- SrNiCuSi in R3m, on the lattice of SrNiCuGa: r²SCAN (remark: doubtful) Drude plasma energy (along c) 1.338 eV, resistivity times mean free path, ρλ (along c) 116.2 10⁻¹⁶ Ω m²
- AlClI2 in P1, triclinic: MACE-MPA-0+D3(BJ) (machine-learned potential) highest zone-centre vibration of the computed cell 348.6 cm⁻¹